clean Ru(0001) surface, reaction Ru(tmm)(CO)3 → Ru(tmm)(CO)2* + CO* (Ru(tmm)(CO)3 = tricarbonyl(trimethylenemethane)ruthenium) at a full inhibitor layer of 1-hexyne (bound by BuCCH → C6H9* + ½ H2; 6.3 per nm²), 1.57 nm² periodic slab, gas held at 10 Pa
functional: transition-state theory on r²SCAN+rVV10
remark: not checked against measurements; from a constrained structure, not a true saddle; the final products' energy is unknown; with estimated vibrations
log10 of net reaction events per site per second at 150 °C, disregarding competing reactions: -92.0
log10 of net reaction events per site per second at 250 °C, disregarding competing reactions: -74.7
log10 of net reaction events per site per second at 350 °C, disregarding competing reactions: -62.9

clean W(110) surface, reaction [C4H12NSi]* + MoCp2H2 → H* + [C4H12NSi]MoH(C5H5)2* (MoCp2H2 = bis(cyclopentadienyl)dihydridomolybdenum) at a full inhibitor layer of bis(dimethylamino)dimethylsilane (bound by SiMe2(NMe2)2 → SiC4H12N* + C2H6N*; 1.3 per nm²), 1.48 nm² periodic slab, gas held at 10 Pa
functional: transition-state theory on rev-vdW-DF2//r²SCAN+rVV10
remark: not checked against measurements; from a constrained structure, not a true saddle; other bonds change too; with estimated vibrations
log10 of net reaction events per site per second at 150 °C, disregarding competing reactions: -26.2
log10 of net reaction events per site per second at 250 °C, disregarding competing reactions: -21.4
log10 of net reaction events per site per second at 350 °C, disregarding competing reactions: -18.2

amorphous Ta2O5 with 4.7×10¹⁴ OH/cm², reaction [C4H9S]* + MoO2Cl2 → Cl* + [C4H9S]MoO2Cl at a full inhibitor layer of butanethiol (bound by BuSH + OH* → C4H9S* + H2O; 3.1 per nm²), 1.27 nm² periodic slab, gas held at 10 Pa
functional: transition-state theory on r²SCAN+rVV10
remark: not checked against measurements; an unconfirmed saddle; one patch of a glass that a learned potential made; the slab has a lower form; with estimated vibrations
log10 of net reaction events per site per second at 250 °C, disregarding competing reactions: 2.6
log10 of net reaction events per site per second at 400 °C, disregarding competing reactions: 1.7
log10 of net reaction events per site per second at 550 °C, disregarding competing reactions: 1.1

NH2/NH-terminated amorphous Si3N4 (4.3 NH2/nm², 4.3 NH/nm²), reaction NH2* + ethanedithiol → C2H5S2* + NH3 (ethanedithiol = 1,2-ethanedithiol), 1.16 nm² periodic slab, gas held at 10 Pa
functional: transition-state theory on ωB97M-V//r²SCAN+rVV10
remark: r2SCAN+rVV10 missed its lab check on sticking probabilities; a higher saddle may lie on the way; its edge-sharing tetrahedra may be unusually reactive; one patch of a glass that a learned potential made; the saddle covers only part of the step; the slab has a lower form
log10 of net reaction events per site per second at 150 °C, disregarding competing reactions: -5.3
log10 of net reaction events per site per second at 250 °C, disregarding competing reactions: -4.5
log10 of net reaction events per site per second at 350 °C, disregarding competing reactions: -4.0
log10 of net reaction events per site per second at 450 °C, disregarding competing reactions: -3.6

(0001)-oriented 4H-SiC whose topmost Si atoms each carry one OH, reaction O-H* + MoO2Cl2 → O-MoOCl2(OH)*, 0.98 nm² periodic slab, gas held at 10 Pa
functional: transition-state theory on HSE06-D3(BJ)//r²SCAN+rVV10
remark: r2SCAN+rVV10 missed its lab check on sticking probabilities; a higher saddle may lie on the way; a lower path may exist; an unconfirmed saddle; on the hexagonally stacked one of this polytype's two terraces; the product can fall back, so it assumes a further step that takes 1 s; with estimated vibrations
log10 of net reaction events per site per second at 150 °C, disregarding competing reactions: -15.4
log10 of net reaction events per site per second at 250 °C, disregarding competing reactions: -12.9
log10 of net reaction events per site per second at 350 °C, disregarding competing reactions: -12.5
log10 of net reaction events per site per second at 450 °C, disregarding competing reactions: -12.9

amorphous HfO2 with 6.7×10¹⁴ OH/cm², reaction [I]* + HfCp(NMe2)3 → NMe2* + [I]Hf(C5H5)(NMe2)2 (HfCp(NMe2)3 = (cyclopentadienyl)tris(dimethylamido)hafnium) at a full inhibitor layer of iodoethane (bound by EtI → C2H5* + I*; 1.7 per nm²), 1.19 nm² periodic slab, gas held at 10 Pa
functional: transition-state theory on HSE06-D3(BJ)//r²SCAN+rVV10
remark: not checked against measurements; from a constrained structure, not a true saddle; one patch of a glass that a learned potential made; other bonds change too; with estimated vibrations
log10 of net reaction events per site per second at 150 °C, disregarding competing reactions: -9.1
log10 of net reaction events per site per second at 250 °C, disregarding competing reactions: -8.7
log10 of net reaction events per site per second at 350 °C, disregarding competing reactions: -8.5

amorphous SiO2 with 4.1×10¹⁴ OH/cm², reaction O-H* + AlMe3 → O-AlMe2* + CH4 (AlMe3 = trimethylaluminium) at a full inhibitor layer of acetic acid (bound by AcOH + OH* → C2H3O2* + H2O; 3.4 per nm²), less one molecule per cell,, 1.45 nm² periodic slab, gas held at 10 Pa
functional: transition-state theory on HSE06-D3(BJ)//r²SCAN+rVV10
remark: not checked against measurements; one patch of a glass that a learned potential made; the slab has a lower form; with estimated vibrations
log10 of net reaction events per site per second at 150 °C, disregarding competing reactions: 4.1
log10 of net reaction events per site per second at 250 °C, disregarding competing reactions: 3.3
log10 of net reaction events per site per second at 350 °C, disregarding competing reactions: 2.6

clean Cu(111) surface, reaction [C5H7O2]* + HfCp2Cl2 → Cl* + [C5H7O2]Hf(C5H5)2Cl* (HfCp2Cl2 = dichlorobis(cyclopentadienyl)hafnium) at a full inhibitor layer of acetylacetone (enol) (bound by Hacac → C5H7O2* + ½ H2; 2.7 per nm²), 1.48 nm² periodic slab, gas held at 10 Pa
functional: transition-state theory on optB88-vdW//r²SCAN+rVV10
remark: not checked against measurements; a higher saddle may lie on the way; a product has no bond to the surface, and might desorb; an unconfirmed saddle; the product can fall back, so it assumes a further step that takes 1 s; with estimated vibrations
log10 of net reaction events per site per second at 150 °C, disregarding competing reactions: -0.4
log10 of net reaction events per site per second at 250 °C, disregarding competing reactions: -0.6
log10 of net reaction events per site per second at 350 °C, disregarding competing reactions: -1.3

amorphous Al2O3 with 7.2×10¹⁴ OH/cm², reaction [C6H5N]H* + AlMe3 → [C6H5N]AlMe2* + CH4 (AlMe3 = trimethylaluminium) at a full inhibitor layer of aniline (bound by aniline + OH* → C6H6N* + H2O; 4.5 per nm²), less one molecule per cell,, 1.11 nm² periodic slab, gas held at 10 Pa
functional: transition-state theory on ωB97M-V//r²SCAN+rVV10
remark: not checked against measurements; one patch of a glass that a learned potential made; the slab has a lower form; with estimated vibrations
log10 of net reaction events per site per second at 150 °C, disregarding competing reactions: -3.4
log10 of net reaction events per site per second at 250 °C, disregarding competing reactions: -2.8
log10 of net reaction events per site per second at 350 °C, disregarding competing reactions: -2.7

clean Mo(110) surface, reaction Mo(PhEt)2 → C16H19Mo* + H* (by C-H scission; Mo(PhEt)2 = bis(ethylbenzene)molybdenum) at a full inhibitor layer of pyridine (bound by pyridine → C5H4N* + ½ H2; 4.6 per nm²), 1.54 nm² periodic slab, gas held at 10 Pa
functional: transition-state theory on rev-vdW-DF2//r²SCAN+rVV10
remark: not checked against measurements; a structure isn't fully relaxed; assumes that the H is carried off; with estimated vibrations
log10 of net reaction events per site per second at 150 °C, disregarding competing reactions: -14.8
log10 of net reaction events per site per second at 250 °C, disregarding competing reactions: -12.4
log10 of net reaction events per site per second at 350 °C, disregarding competing reactions: -10.7

monoclinic ZrO2(-111), hydroxylated (4.5 bridging OH per nm²), reaction Ru(tmm)(CO)3 → Ru(tmm)(CO)2* + CO (Ru(tmm)(CO)3 = tricarbonyl(trimethylenemethane)ruthenium) at a full inhibitor layer of 3-hexyne (bound by hexyne + H* → C6H11*; 3.0 per nm²), 1.33 nm² periodic slab, gas held at 10 Pa
functional: transition-state theory on optB88-vdW//r²SCAN+rVV10
remark: not checked against measurements; from a constrained structure, not a true saddle; the final products' energy is unknown; with estimated vibrations
log10 of net reaction events per site per second at 150 °C, disregarding competing reactions: -45.2
log10 of net reaction events per site per second at 250 °C, disregarding competing reactions: -36.7
log10 of net reaction events per site per second at 350 °C, disregarding competing reactions: -30.9

disordered RuO2 layer on Ru(0001), with 3.8 OH per nm² (a model of ruthenium's native oxide), reaction OH* + BuPO3H2 → O2P(OH)Bu* + H2O (BuPO3H2 = butylphosphonic acid), 1.57 nm² cell, gas at 10 Pa
functional: transition-state theory on r²SCAN+rVV10
remark: this method missed its lab check on sticking probabilities; a lower, reacted state exists; no saddle was found; one patch of a glass that a learned potential made; the path is probably at a poor site; with estimated vibrations
log10 of net reaction events per site per second at 150 °C, disregarding competing reactions: -0.8
log10 of net reaction events per site per second at 250 °C, disregarding competing reactions: 2.5
log10 of net reaction events per site per second at 350 °C, disregarding competing reactions: 4.1
log10 of net reaction events per site per second at 450 °C, disregarding competing reactions: 4.2